DFT-PBEsol gives Na2PbGeSe4 (Cm) (+2.25% biaxial strain in the (010) plane, other dimensions held) an energy relative to the unstrained structure of 4.779 meV/atom and a mean in-plane normal stress in the tension-positive convention of 1.166 GPa.

DFT (LDA) predicts that In2Ga2STe3 (P3m1) (-3% biaxial strain in the (0001) plane) has an energy relative to the unstrained structure of 15.29 meV/atom and a mean in-plane normal stress in the tension-positive convention of -2.930 GPa.

DFT-r2SCAN gives ordered Ge₀.₅Si₀.₅C (R3m) (applied [11̄00]–[0001] shear of +2.4%) an energy relative to the unstrained structure of 2.490 meV/atom and a stress in shear of 2.850 GPa.

r²SCAN+rVV10 gives FrBiBr6 (R-3) (+1.5% biaxial strain in the (11-20) plane) an energy relative to the unstrained structure of 1.326 meV/atom and a mean in-plane normal stress in the tension-positive convention of 0.380 GPa.

MACE-MPA-0 (machine-learned potential) predicts that hcp Cd (P63/mmc) (-1.5% uniaxial strain along [11-20]) has an energy relative to the unstrained structure of 0.741 meV/atom and a longitudinal stress in uniaxial tension (+) or compression (−) of -0.728 GPa.

PET-OMat-S (machine-learned potential) predicts that AgBaPdSr (Amm2) (ε_biax = -1% in the (001) plane) has an energy relative to the unstrained structure of 1.009 meV/atom and a mean in-plane normal stress in the tension-positive convention of -0.493 GPa.

PET-MAD-S 1.6 (machine-learned potential) gives geikielite (MgO₃Ti) (R3̄) (uniaxial strain ε = -4.5% along [0001]) an energy relative to the unstrained structure of 16.44 meV/atom and a longitudinal stress in uniaxial tension (+) or compression (−) of -11.51 GPa.

MACE-MPA-0 (machine-learned potential) gives Hf₂S (P6₃/mmc) (ε_biax = -2.4% in the (101̄0) plane) an energy relative to the unstrained structure of 18.03 meV/atom and a mean in-plane normal stress in the tension-positive convention of -6.252 GPa.

MACE-MPA-0 (machine-learned potential) gives beta-O₇Si₂Y₂ (ε_biax = +2% in the (001) plane) an energy relative to the unstrained structure of 6.217 meV/atom and a mean in-plane normal stress in the tension-positive convention of 3.701 GPa.

DFT-PBEsol predicts that CdMg₂Te₄Zn (Pmm2) (applied [010]–[100] shear of +2.25%) has an energy relative to the unstrained structure of 0.435 meV/atom and a stress in shear of 0.193 GPa.

DFT-r2SCAN predicts that ClIn (Cmcm) (ε_biax = +0.75% in the (001) plane) has an energy relative to the unstrained structure of 0.161 meV/atom and a mean in-plane normal stress in the tension-positive convention of 0.115 GPa.

DFT-PBEsol gives Cl₄Rb₃Tl (I4/mmm) (ε_biax = -3% in the (100) plane) an energy relative to the unstrained structure of 10.25 meV/atom and a mean in-plane normal stress in the tension-positive convention of -1.765 GPa.

vdW-DF3-opt1 gives GeHg₂Te₄ (I4̄) (applied [001]–[100] shear of +1.12%) an energy relative to the unstrained structure of 0.227 meV/atom and a stress in shear of 0.207 GPa.

r²SCAN+SOC predicts that MgPb₃S₅Sn (R3m) (ε = -3.6% along [0001], all other strain components zero) has an energy relative to the unstrained structure of 9.852 meV/atom and a longitudinal stress in uniaxial tension (+) or compression (−) of -3.641 GPa.

DFT-PBEsol gives AsNiSc (F4̄3m) (ε_biax = -1.5% in the (001) plane) an energy relative to the unstrained structure of 5.825 meV/atom and a mean in-plane normal stress in the tension-positive convention of -3.856 GPa.

DFT-r2SCAN gives Ba₂Cu₂SSeTe (Cm) (ε_biax = +2% in the (001) plane) an energy relative to the unstrained structure of 4.137 meV/atom and a mean in-plane normal stress in the tension-positive convention of 1.215 GPa.